DFT results

La,Ta-codoped polar orthorhombic ZrO2 (Pca2₁) with 6.25% La and 6.25% Ta on the cation sites, stress-free, one Zr28La2Ta2O64 SQS, monodomain, 1 = long axis, 3 = polarization direction with fluorite as the nonpolar reference by r2SCAN (remark: not checked against measurements) → piezoelectric coefficient e33 -1.72 C/m², piezoelectric coefficient e31 -2.32 C/m², piezoelectric coefficient e32 -1.89 C/m², piezoelectric coefficient e15 -0.34 C/m², piezoelectric coefficient e24 0.77 C/m²
alpha-quartz silica (P3221, trigonal), Pd substituting for Si (Pd_Si), spin magnetic moments of 0 and 1 μB in charge states -2 and -3, respectively by HISS (remark: a lower electronic state was found; an unsure charge correction; a lower state was found; such values missed their lab check) → reorganization energy in charge state -2, from the optimized geometry of charge state -3 1.88 eV, reorganization energy in charge state -3, from the optimized geometry of charge state -2 1.84 eV
amorphous In-Zn oxide (In:Zn = 5:1), O vacancy (charge +1; the missing O was bonded to 1 In and 2 Zn; nearest metals Zn at 1.8 Å, In at 2.0 Å, Zn at 2.3 Å, In at 3.1 Å and In at 3.6 Å) by r2SCAN (remark: not checked against measurements; a learned potential made the glass; it may ionize in a larger cell; this form is never the stable one in HSE06) → overall ESR hyperfine broadening from In, Ga and H nuclei (standard deviation σ) 213.1 mT, RMS field spread σB of the whole In, Ga and H EPR hyperfine pattern about its center of gravity (largest single-nucleus contribution excluded) 15.9 mT, normalized participation ratio of the spin density (~170-atom cell) 0.061
Si(100)(2×1) with 0.5 ML OH and 0.5 ML H paired on each dimer, with OH confined to one side of the row, Hf atom (bonded to 4 O, and to O of the surface) of intact adsorbed Hf(OMe)4, surface coverage 0.85 nm⁻² by r2SCAN on r2SCAN+rVV10 geometries → Bader charge on Hf in the ground state 2.59 e, Bader charge of Hf with the core hole (hole charge included) 2.73 e, Bader electrons gained by the adsorbate upon core-hole creation (overestimates the charge transfer) 0.15
Al/Ni-terminated NiAl(110) with one outermost Al atom replaced by W by rev-vdW-DF2 → W height above the topmost atoms of the clean surface -0.05 Å, Δr(W) relative to the lattice site 0.05 Å, W–Ni nearest-neighbour distance 2.48 Å, W–Al nearest-neighbour distance 2.85 Å, atoms-in-molecules (AIM) charge of tungsten 0.30 e, maximum displacement of the host atoms 0.07 Å
the gas-phase silylation BCl3 + Si2H6 → BCl2SiH3 + SiH3Cl by ωB97X-D3(BJ) → r(B–Si) for the bond formed in the first product 2.02 Å, Mayer bond order between the newly bonded B and Si atoms in the first product 0.96, q_Hirshfeld(B) in product 1 0.07 e, Si-Cl bond length in the second product (bond formed by the reaction) 2.05 Å, Si-Cl Mayer BO (bond formed, product 2) 1.13, net charge on Si in the second product from Hirshfeld population analysis 0.34 e
porous organosilicate glass (SiCOH) with two methyl groups to three Si (modelled as Si27C18O45H54), reaction Si-O + HBr → Si-Br + H-O of one molecule with one Si-O bond, at one 1.63 Å bond picked for a low product, with the attacked Si bonded to 3 O and 1 C, and the leaving O to 2 Si at an angle of 151° to the bond by r2SCAN+rVV10 (remark: this method missed its lab check on reaction energies; the glass is a bond-switching model) → reaction free energy ΔG (T = 25 °C, p = 1 bar for each gas) 0.38 eV, reaction free energy ΔG (T = 400 °C, p = 1 bar for each gas) 0.92 eV, reaction free energy ΔG (T = 900 °C, p = 1 bar for each gas) 1.60 eV
phenol adsorbed on bare Mo(110), coverage 0.89 per nm², intact by rev-vdW-DF2 (remark: the same calculation in r2SCAN+rVV10 missed its lab check) → adsorption energy, negative when adsorption is favourable -2.69 eV
one H2O molecule on free-standing graphene with a divacancy by RPBE-D3(0) on r2SCAN+rVV10 geometries (remark: r2SCAN+rVV10 missed its lab check on the few such cases measured; the molecule can also react with the sheet) → ΔE_ads in the physisorption well (negative when bound) -0.157 eV
cubic yttrium oxide, Zr substituting for Y (Zr_Y), lowest-energy structure taken separately for each charge by HSE06 (remark: not checked against measurements) → ΔE_form at ε_vol = -1.5% (hydrostatic), q = -1, EF at VBM -3 meV, ΔE_form at ε_vol = +1.5% (hydrostatic), q = -1, EF at VBM -7 meV, strain-induced change in formation energy of the defect in charge state -1 with the Fermi level at the valence band maximum, most favourable orientation, (001) biaxial strain of -2% -30 meV, strain-induced change in formation energy of the defect in charge state -1 with the Fermi level at the valence band maximum, most favourable orientation, (001) biaxial strain of +2% -85 meV, ΔE_form (-1% strain, uniaxial stress ∥ [110], q = -1, EF at VBM, most stable orientation) -43 meV, ΔE_form (+1% strain, uniaxial stress ∥ [110], q = -1, EF at VBM, most stable orientation) -45 meV
Mo adatom on free-standing graphene with a divacancy, where the adatom comes to rest by r2SCAN+rVV10 (remark: this method missed its lab check) → perpendicular distance from the mid-plane of the sheet 0.95 Å
clean AlN(10-10), C atom (in CH3In; bonded to 3 H and In) of reacted InMe3 (split into CH3In (on N) and 2 × CH3 (on Al)), surface coverage 1.08 nm⁻² by HSE06 ΔSCF on r2SCAN+rVV10 geometries (remark: its lab check passed, but had no case like this; other products may be lower) → binding energy Eb of the carbon 1s level with respect to the vacuum level of the surface without adsorbates (calibrated to one measured line) 289.54 eV
AlBrCl2(ads) → AlBrCl(ads) + Cl(ads) on Al-terminated Al3Ta(110) by harmonic transition-state theory on optB88-vdW//rev-vdW-DF2 (remark: the same calculation in rev-vdW-DF2 missed its lab check on barriers) → log10(kf/s⁻¹) at 200 °C 7.8, log10(kf/s⁻¹) at 300 °C 8.7, log10(kf/s⁻¹) at 400 °C 9.4, log10 of the site-normalized backward rate constant in s⁻¹ at unit coverages, 300 °C 12.2, common logarithm of the reaction probability per molecule striking the surface from the gas at 300 °C 0.0
CaZrO3 with the perovskite structure, (001) film, -2% epitaxial strain, P21/m structure, pseudocubic cell with a ≤ b by PBEsol on r2SCAN+rVV10 geometries (remark: not checked against measurements) → a-axis Born effective charge averaged over the O atoms -2.78 e, mean Born effective charge Z*bb of O -2.69 e, mean oxygen Born dynamical charge along c -2.74 e
clean m-HfO2(-111), Cl atom (in Cl2Hf; bonded to Hf, and to Hf of the surface) of the adsorbed product of the step HfCl3* → HfCl2* + Cl* (earlier: HfCl4 dissociates at its bond to Cl), surface coverage 0.76 nm⁻² by HSE06 ΔSCF on r2SCAN+rVV10 geometries (remark: not checked against measurements; the product may have lower forms) → Cl 2p3/2 binding energy shift relative to Cl bonded to Hf in gas-phase HfCl4 -2.38 eV
CdCu2Ca5 (I4/mcm, tetragonal), at the r2SCAN equilibrium geometry by HSE06 + Boltzmann transport with a constant mean free path (remark: the same calculation in r2SCAN missed its lab check; a component's sign depends on the scattering that is assumed) → weak-field ordinary Hall coefficient at 295 K with the magnetic field along the a axis -0.710 ×10⁻¹⁰ m³/C, low-field ordinary Hall coefficient RH at 295 K for B ∥ c 0.300 ×10⁻¹⁰ m³/C, orientationally averaged weak-field ordinary Hall coefficient at 295 K -0.373 ×10⁻¹⁰ m³/C
cleavage of the Ge–S bond by HF in water for the GeH2(OH)-SGeH3 cluster model of GeS2, 1 M etchant, 3 more waters treated explicitly, associative channel, distinct from the lowest-lying path found by LC-ωPBE-D3(BJ)/SMD//B3LYP-D4 (remark: this method missed its lab check) → Δ‡G at 25 °C (greatest increase from the reactants or any preceding local minimum) 73.4 kJ mol⁻¹
gaseous IrS2, name: iridium disulfide by ωB97M-V//ωB97X-D3(BJ) → Ir 5d character of the excess-electron orbital in the relaxed anion 78 %, S 3p character of the excess-electron orbital in the relaxed anion 14 %, Ir 6s character of the excess-electron orbital in the relaxed anion 7 %, RMS radius of the excess-electron orbital in the relaxed anion 1.4 Å
Ti2Pd3 (Cmcm), r2SCAN structure, axes c < b < a by HSE06 → ballistic conductance per unit area across the (001) plane 0.460 ×10¹⁵ S/m², ballistic conductance per unit area across the (100) plane 0.335 ×10¹⁵ S/m², ballistic conductance per unit area across the (010) plane 0.455 ×10¹⁵ S/m², ballistic conductance per unit area across the (110) plane 0.446 ×10¹⁵ S/m², ballistic conductance per unit area across the (101) plane 0.453 ×10¹⁵ S/m², ballistic conductance per unit area across the (011) plane 0.463 ×10¹⁵ S/m²
the gas-phase reaction Ni(acac)2 → Ni(acac)(CH3) + CH3C(O)CHCO, acac: acetylacetonate by CCSD(T)//PBE0-D3(BJ) (remark: the same calculation in ωB97M-V missed its lab check on main-group barriers; the saddle lies below the separated products; a ground state's spin is unsure; a bond opens before this saddle, over an unknown barrier; the products need a change of spin) → one-step enthalpy of activation, 298 K 183.1 kJ mol⁻¹
amorphous indium zinc oxide with an atomic In:Zn ratio of 1:1, O atom (of a hydroxyl; neighbours Zn at 2.05 Å (which has 4 O), In at 2.11 Å (4 O); H at 0.977 Å; 0.98 Å from the defect) at an O vacancy holding two H (charge +2; as one H on metal and a hydroxyl; the missing O was bonded to 4 In; nearest metals In at 1.9 Å, In at 2.2 Å, In at 2.3 Å, In at 2.3 Å and Zn at 3.5 Å) by LAK on r2SCAN geometries (remark: such values missed their lab check; a learned potential made the glass; the sign means little, as η is near 1) → ¹⁷O QCC (C_Q) -5.95 MHz, EFG asymmetry parameter η 0.82
amorphous In-Ga-Zn oxide (In:Ga:Zn = 1:2:1), In atom (bonded to 6 O; 3.25 Å from the defect) at interstitial H (charge -1; as a hydroxyl; nearest metals Ga at 2.4 Å, In at 2.5 Å, Ga at 3.0 Å, In at 3.3 Å and Ga at 3.3 Å) by LAK on r2SCAN geometries (remark: such values missed their lab check, which had only other elements; a learned potential made the glass; metals trap two of the electrons, and in HSE06 such forms are almost never as stable as charge +1; includes a lasting rearrangement of the glass) → ¹¹⁵In nuclear quadrupole coupling constant (C_Q) -80 MHz
activated complex of the gas-phase reaction in which SiH4 silylates MoO2F2 to yield MoO2(SiH3)F and HF, singlet pathway by ωB97X-D3(BJ) → distance between the Mo and F atoms of the bond being broken 2.13 Å, MBO(Mo–F) for the breaking bond 0.38, distance between the H and Si atoms of the bond being broken 1.85 Å, MBO(H–Si) for the breaking bond 0.29, incipient Mo–Si bond distance 2.75 Å, Mayer bond order of the forming Mo-Si bond 0.66
monoclinic (P21/c) Hf0.5Zr0.5O2 with uncompensated vacancies on 4.69% of the O sites, stress-free, one quasi-random Hf16Zr16O61 cell by r2SCAN+rVV10 (remark: not checked against measurements) → shortest pseudocubic lattice parameter 5.097 Å, second-longest pseudocubic lattice parameter 5.215 Å, longest edge of the pseudocubic cell 5.232 Å